Crystal & Space group & Case & Theory & Remark & Result \\
\hline
hydroxylated monoclinic HfO2(-111), with 2.3 terminal OH and 2.3 bridging OH per nm² & - & reaction (O)2Hf(NMe2)2* + H2O → (O)2Hf(NMe2)(OH)* + HNMe2 (co-reactant's ligand exchange; following O-H* + Hf(NMe2)4 → O-Hf(NMe2)3* + HNMe2 and then O-H* + O-Hf(NMe2)3* → (O)2Hf(NMe2)2* + HNMe2; the grafted Hf is bonded to four O of the surface), 1.31 nm² cell & transition-state theory on r²SCAN+rVV10 & this method missed its lab check on barriers; the barrier may be largely the molecule's release from another site; the products lie above the transition state & common logarithm of the rate constant in s⁻¹ for the adsorbed reactant to cross the barrier at 100 °C 2.9; common logarithm of the rate constant in s⁻¹ for the adsorbed reactant to cross the barrier at 200 °C 5.0; common logarithm of the rate constant in s⁻¹ for the adsorbed reactant to cross the barrier at 300 °C 6.4; common logarithm of the rate constant in s⁻¹ for the adsorbed reactant to cross the barrier at 400 °C 7.4 \\
In/Ta co-substituted Pca2₁ ZrO$_{2}$ (In on 3.12% of cation sites, Ta on 3.12% of cation sites) & - & stress-free, one quasi-random Zr30InTaO64 cell, uniform polarization reversal with oxygen crossing the cation planes, through Pbcm & r2SCAN & the same calculation in r2SCAN+rVV10 missed its lab check; real films switch at far lower fields & intrinsic E$_{c}$ from the steepest slope of the path (forward) 14.7 MV/cm; intrinsic coercive field for backward switching, from the steepest slope of the energy path 14.7 MV/cm \\
acid hydrolysis of the Si–O bond in the SiO$_{2}$ cluster model Si(OH)$_{3}$-OSiH$_{3}$ by aqueous H$_{3}$O⁺ & - & no further explicit waters, etchant at 1 mol/L, associative path & PBE0-D3(BJ)/SMD//B3LYP-D4 & this method missed its lab check; with so few waters the separated reactants lie too high, so the etchant seems too reactive & effective activation Gibbs energy at 25 °C (maximum rise above the lowest preceding minimum, reactants included) 81.4 kJ/mol; log10(k$_{Eyring}$/s⁻¹) per bond at 25 °C with 1 mol/L etchant -1.5 \\
gas-phase dissociative electron attachment e⁻ + GaH3(NCMe) → GaH2(NCMe)⁻ (as loosely held pieces) + H & - & NCMe: acetonitrile & r²SCAN-D4//ωB97X-D3(BJ) & not checked against measurements & thermochemical onset at 0 K 2.34 eV \\
a-InGaZnO$_{4}$ & - & Ga atom (bonded to 4 O at 1.83 to 1.93 Å), defect-free, quenched sample 4 & r²SCAN with semicore states & such values missed their lab check; a learned potential made the glass & ⁷¹Ga quadrupole coupling constant (C_Q) 21.2 MHz \\
an extra La atom in organosilicate glass (SiCOH) with CH2 as a quarter of its bridges & - & charge +3, Fermi level at mid-gap, mean over cells' lowest sites & r2SCAN & not checked against measurements; the glass is a bond-switching model & solution energy with bulk lanthanum as the reference state 2.03 eV; solution energy relative to an isolated La atom -1.90 eV \\
rock salt AlN with Zn on 8.33% of the cation sites and Zr on 8.33% of the cation sites & - & stress-free, one quasi-random Al40Zn4Zr4N48 cell & HSE06 on r²SCAN+rVV10 geometries & the same calculation in r2SCAN+rVV10 missed its lab check & ΔE relative to wurtzite 290.3 meV per formula unit \\
Ru(0001)-(1×1)-H with H in fcc sites & - & reaction SiMe3(NMe2) → C5H14NSi* + H* (by C-H scission; SiMe3(NMe2) = (dimethylamino)trimethylsilane), 1.01 nm² cell & RPBE//r²SCAN+rVV10 & not checked against measurements & energy of the adsorbed products relative to the separated reactants 1.75 eV \\
gaseous MoCl5(NHMe2)⁻ & - & triplet, anion of: pentachloro(dimethylamine)molybdenum & ωB97X-D3(BJ) & - & highest chlorine atomic spin population (Hirshfeld) 0.10; Hirshfeld spin population on the dimethylamine ligand 0.02 \\
amorphous InGaZnO_x (In/Ga/Zn molar ratio 1/1/4) & - & Zn atom (bonded to 4 O; 3.97 Å from the defect) at interstitial H (charge +1; as a hydroxyl; nearest metals Zn at 2.3 Å, Zn at 2.5 Å, Zn at 2.5 Å, In at 2.6 Å and Ga at 2.7 Å) & HSE06 on r²SCAN geometries & such values missed their lab check; a learned potential made the glass; the sign means little, as η is near 1 & zinc-67 quadrupolar coupling C_Q -15.3 MHz \\
water attack on cluster-modeled GaAs (Ga(OH)$_{2}$(H$_{2}$O)-AsH$_{2}$) with Ga-As bond rupture in aqueous solution & - & 6 further explicit waters, in pure water, hydrolysis & B3LYP-D4/C-PCM & this method missed its lab check; the metal has fewer neighbors than in many solids, so may react far more easily than its film; the metal may hold too few waters; ωB97M-V's barriers on metals are below measured ones & Gibbs free energy rise ΔG (25 °C, between the two barrier-defining points of ωB97M-V) 71.3 kJ/mol \\
an O vacancy near the interface of SiO2 on the polar faces of GaN & - & 3.6 Å into the amorphous SiO2 from interface 1, the Ga face, (0001), of GaN against SiO2, at a site bonded to 2 Si & HSE06 & one site in one model; a nearby site is lower; a lower state of another sort isn't counted; not converged with the cell's size; this method missed its lab check & defect effective U parameter centered on charge state +1 -0.44 eV \\
an isolated pair of neutral Mn and Y atoms & - & lowest electronic state found, head-on collision, by centre-of-mass energy & scalar-relativistic PBE0 & not checked against measurements & classical turning point at 1000 eV 0.582 Å; classical turning point at 3000 eV 0.4025 Å \\
amorphous In-Zn oxide (In:Zn = 1:2) & - & O vacancy holding two H (charge +1; as two H on metals; the missing O was bonded to 2 In and 2 Zn; nearest metals Zn at 1.9 Å, In at 2.1 Å, In at 2.3 Å, Zn at 3.0 Å and Zn at 3.4 Å) & r2SCAN & not checked against measurements; a learned potential made the glass; this form is never the stable one in HSE06 & rms width of the whole ESR spectrum from In, Ga and H hyperfine coupling 15.4 mT; standard deviation of the full EPR spectrum due to In, Ga and H hyperfine splittings excluding the largest-contributing nucleus 7.0 mT; unpaired-spin participation ratio relative to the cell size (about 160 atoms) 0.054 \\
diamond-cubic Ge & Fd-3m & interstitial Ti & DD-RSH-CAM & - & Ti–Ge nearest-neighbour bond length for charge +2 2.58 Å; Ti–Ge nearest-neighbour bond length for charge +1 2.57 Å \\
MoSi2-type TaNi$_{2}$ & - & r2SCAN structure & PBEsol + Boltzmann transport with a constant relaxation time & the same calculation in r2SCAN missed its lab check on Hall coefficients for a constant mean free path; the lattice has imaginary phonons at 295 K in one or more functionals & ordinary Hall coefficient R$_{0}$ at 295 K in a weak field parallel to a (negative for electron-like carriers) 2.76 ×10⁻¹⁰ m³/C; ordinary Hall resistivity per unit field ρ$_{H}$/B at 295 K for weak B along c (negative for electron-like conduction) 2.36 ×10⁻¹⁰ m³/C; directional mean of the ordinary Hall coefficient for ω$_{cτ}$ ≪ 1 at 295 K (R$_{H}$ < 0 for electrons) 2.62 ×10⁻¹⁰ m³/C \\